Within r2SCAN+SOC, a neutral Y-on-Mg antisite (site 1 of 2) in Mg2Y3 (P4/mmm) (40-atom cell, Y-rich) (remark: doubtful: it includes the strain energy of another functional's geometry) is found to have a formation energy E_f of 0.6 eV.
Within GW (G0W0@r2SCAN), AgGaTeSe (I212121) is found to have a calculated VBM–CBM gap of 0.7 eV.
Within PET-MAD-S 1.6 (machine-learned potential), neutral interstitial Ag (Agᵢ) in CaAu₁₀Ag₂ (P1̄, No. 2) (26-atom supercell, elemental reference states) is found to have a formation energy E_f of 0.5 eV.
A neutral K interstitial in Rb2KYF6 (P21/c) (40-atom cell) was studied in HSE06 hybrid DFT, where its calculated largest spacing between adjacent energy levels near the Fermi level equals 8.123 eV and its calculated ε(lowest unoccupied) − ε(highest occupied) equals 0.000 eV.
Within HSEsol, Mg₂Pd₃Sn₃ (P6₃/mcm, No. 193) is found to have an average DOS within approximately ±0.4 eV of the Fermi level of 0.274 states/eV per atom.
Pt₅Ga₃ (Pbam, No. 55) was studied in r2SCAN+rVV10 (remark: doubtful: it includes the strain energy of another functional's geometry), where its formation energy per atom equals -0.6 eV per atom.
Within DFT (PBEsol), the (100) surface plane of Ti₃Co (Imm2, No. 44) (5.7 Å thick film) is found to have a surface energy of 2.2 J/m^2.
Within vdW-DF2, the (112̄0) surface plane of Cd₃Hg₂S₂Te₃ (R3m, No. 160) (4.4 Å thick film) (remark: doubtful: it includes the strain energy of another functional's geometry) is found to have a surface energy of 0.2 J/m^2.